DFT results

With r2SCAN+D3(BJ), we obtain for Cd1 I4 Nb1 [C2/m] a minimum distance from Cd to its nearest neighbors of 3.035 Å and a maximum distance from Cd to its first-shell neighbors of 3.070 Å.